Calculations on H_i-N_i in wurtzite GaN (space group P6_3mc) (charge 0, C1 symmetry, local vibrational mode: the 2nd highest of 8, a bend or wag of H across its bond to N) with PBEsol at r2SCAN's lattice yield a harmonic vibrational wavenumber of 1404 cm-1.

Calculations on the etch step *TiF + HF(g) → *TiF-F + H (on 1 OH) (HF splitting its H-F bond; once the site has reacted with 1 HF) on clean anatase TiO2(001) (1.28 nm² slab cell) with transition-state theory on rev-vdW-DF2//r2SCAN+rVV10 (remark: not checked against measurements; a barrierless path may exist; a lower path may exist) yield a log10 of the rate per empty site in s⁻¹ for gas-phase reactant at 1 Torr crossing the barrier at 25 °C of -2.4, a log10 of the rate per empty site in s⁻¹ for gas-phase reactant at 1 Torr crossing the barrier at 250 °C of 0.0, a log10 of the rate per empty site in s⁻¹ for gas-phase reactant at 1 Torr crossing the barrier at 600 °C of 1.3, a log10 of the first-order rate constant in s⁻¹ for reaction of the adsorbed reactant at 25 °C of -1.4, a log10 of the first-order rate constant in s⁻¹ for reaction of the adsorbed reactant at 250 °C of 5.0 and a log10 of the first-order rate constant in s⁻¹ for reaction of the adsorbed reactant at 600 °C of 8.4.

Calculations on the gas-phase dissociation GaMe(OtBu) → GaMe + OtBu with B2GP-PLYP-D3(BJ)//ωB97X-D3(BJ) (remark: not checked against measurements) yield a bond cleavage energy at 0 K of 2.52 eV.

With r2SCAN+rVV10//rev-vdW-DF2, we obtain for CH3C adlayer on Al-terminated Al3Ta(110) (slab cell with a surface area of 1.4 nm²) (remark: not checked against measurements; the surface itself rearranges; may be too high, as it was run without spin) a mean formation energy per adsorbate at 7.2 per nm², against CH4(g) and H2(g) of 2.59 eV and a mean formation energy per adsorbate at 12.9 per nm², against CH4(g) and H2(g) of 3.53 eV.

Calculations on anatase TiO2 with 1 Lu for Ti and 1 interstitial H in 8 formula units (lowest arrangement found, stress-free, space group Cm, the ideal anatase cell's axes a ≤ b, single domain at 0 K and fixed strain) with DFT (PBEsol) (remark: the same calculation in r2SCAN+rVV10 missed its lab check; the cell is polar, so this may be a frozen ferroelectric's response) yield a b-axis relative permittivity between −1 and +1 MV/cm of 74.0, an induced polarization along b at 1 MV/cm (stiffer sense) of 6.02 μC/cm², a stored energy density at 1 MV/cm along the b axis for the stiffer field polarity of 2.64 J/cm³, a b-axis polarization induced by a 1 MV/cm field of the softer polarity of 6.92 μC/cm² and an energy storage density at 1 MV/cm along b, in the softer direction of 2.98 J/cm³.

Calculations on an In atom (bonded to 5 O at 2.05 to 2.41 Å) in amorphous InGaZnO4 cooled from the melt at 270 K/ps (defect-free quenched configuration #8) with LAK on r2SCAN geometries (remark: such values missed their lab check, which had only other elements; a learned potential made the glass) yield a ¹¹⁵In nuclear quadrupole coupling constant (C_Q) of -229 MHz.

Calculations on O-site vacancy in 5:1 In:Zn amorphous oxide (cation atomic ratio) (simulation cell of 174 atoms, sample ID 7) with r2SCAN + transition-state theory (remark: a learned potential made the glass; not checked against measurements; the highest saddle's energy is only estimated; corrected for the glass's own relaxation) yield a log10 of the defect diffusion coefficient in cm²/s for charge state +2 at 100 °C of -14.2, a log10 of the defect diffusion coefficient in cm²/s for charge state +2 at 200 °C of -11.5, a log10 of the defect diffusion coefficient in cm²/s for charge state +2 at 300 °C of -9.7 and a log10 of the defect diffusion coefficient in cm²/s for charge state +2 at 400 °C of -8.5.

Calculations on the Hf_Al defect in α-Al2O3 (space group R-3c) (μ_tot(q = +1) = 0 μB, μ_tot(q = 0) = 1 μB) with HSE06 hybrid DFT (remark: such energies were too low in their lab check) yield a photon energy of vertical emission on electron capture at charge +1, if radiative of 0.23 eV, an E_opt (vertical), electron photoionization to the conduction band from charge 0 of 2.45 eV, a vertical luminescence energy for valence-band hole capture, initial defect charge 0 of 5.66 eV and a vertical optical ionization energy, hole to the valence band, initial charge state +1 of 7.88 eV.

Calculations on B_Si-Pt_Si in Si-I (charge +1, C3v symmetry, local vibrational mode: the only one, 2-fold degenerate) with RPBE at r2SCAN's lattice yield a harmonic frequency calculated in the 64-atom host supercell with one k-point of 609 cm-1.

With ωB97M-V//ωB97X-D3(BJ), we obtain for the gas-phase dissociation SiMe2(nBu)⁺ → SiMe(nBu)⁺ + CH3 (remark: not checked against measurements) a dissociation energy (T = 0 K) of 4.17 eV.

Calculations on the reaction O-H* + Ta(NMe2)5 → O-Ta(NMe2)4* + HNMe2 (Ta(NMe2)5 = pentakis(dimethylamido)tantalum) at a full inhibitor layer of (dimethylamino)trimethylsilane (bound by SiMe3(NMe2) + H* → SiC3H9* + C2H7N; 0.7 per nm²) on methylated amorphous SiO2 with 2.8 × 10¹⁴ Si-CH3/cm² and 1.4 × 10¹⁴ OH/cm² (SiOCH model) (1.45 nm² slab cell, gas phase at 10 Pa) with transition-state theory on rev-vdW-DF2//r2SCAN+rVV10 (remark: not checked against measurements; one patch of a glass that a learned potential made; the slab may have a lower form; with estimated vibrations) yield an Arrhenius activation energy at 250 °C, relative to the adsorbed state of 0.85 eV, a log10 k_fwd (k_fwd in s⁻¹, adsorbed reactant) at 250 °C of 5.6, a log10 of the reverse rate constant in s⁻¹ at 250 °C of 6.1 and a log10 of the reaction probability per impingement at T = 250 °C of -8.5.

With ωB97M(2)//PBE0-D3(BJ), we obtain for the gas-phase reaction Sb(vinyl)3 → SbH(vinyl)2 + C2H2 (remark: not checked against measurements) a ΔrH(298 K) of 156.8 kJ mol⁻¹.